- strontium chromium carbide (SrCr$_2$C$_2$) (I4/mmm, No. 139): HSE06 shear sound speed (polycrystalline) 3.247 km s⁻¹, Debye characteristic temperature from elastic data 438.2 K
- Al5PAs4 (R3m): r2SCAN electron effective mass m* 0.32 m_0
- HfZrSe$_3$Te (P3m1, No. 156): r²SCAN+D3(BJ) volume per atom 26.7 Å³/atom
- InGaAl2P4 (Amm2, orthorhombic), under biaxial strain of -0.5% in the (001) plane: HSE06 calculated E$_g$^dir 2.206 eV
- MgHg$_3$S$_3$Te (Pmn2$_1$, No. 31): PBEsol volume per atom 26.7 Å³/atom
- gold gallium selenide (AuGaSe$_2$) (P$\bar{4}$m2, No. 115): r2SCAN formation energy from the elements -0.35 eV/atom
- BaSrBiInS$_5$ (Cmc2$_1$, No. 36): PBEsol low-frequency dielectric constant 21.7
- AuCu$_5$ intermetallic (P$\bar{6}$2m, No. 189): AM05 formation energy from the elements -0.01 eV/atom
- rubidium cesium phosphide (RbCs$_2$P) (Fm$\bar{3}$m, No. 225): TPSS calculated E$_g$^dir 1.218 eV
- MgScInGa intermetallic (Pmmm, No. 47): HSE12s calculated band gap 0.00 eV
- PtRhCu$_2$ intermetallic (Fm$\bar{3}$m, No. 225): MACE-MPA-0 (machine-learned potential) bulk elastic modulus 178 GPa
- strontium magnesium platinum germanide (SrMgPtGe$_2$) (I$\bar{4}$m2, No. 119): PBEsol in-plane ρ$_0$ × λ (⊥ c) 17.77 10⁻¹⁶ Ω m², c-axis resistivity scaling figure of merit (ρ$_{0λ}$) 22.44 10⁻¹⁶ Ω m², ν (Hill average) 0.256, polycrystalline longitudinal elastic wave velocity v$_l$ 4.337 km s⁻¹, shear sound speed (polycrystalline) 2.483 km s⁻¹, Debye characteristic temperature from elastic data 302.1 K